First-principles data

According to rVV10, beta-InSe [P63/mmc] (remark: doubtful: the gap is so narrow that the bands may be inverted) has an electron effective mass of 0.06 m_0. As measured, InSe (phase not stated) has an electron mass of 0.143 m_e.
According to HSE06@PBE, GeN2OSi (010) [Cc, No. 9] (11.4 Å film) has an E_vac − E_VBM of 7.5 eV.
At the HSE06@PBE level, a 2D sheet of S5TeW3 [Cm, No. 8] (1 layer) shows a calculated lowest direct bandgap of 2.356 eV.
At the DFT-PBEsol level, B2Ga2InP5 (100) [I-4m2, No. 119] (3.6 Å film) shows a nearest-neighbor distance averaged over all atoms of 2.073 Å, a film thickness (nucleus to nucleus) of 7.178 Å and a minimum nearest-neighbour distance of 1.879 Å.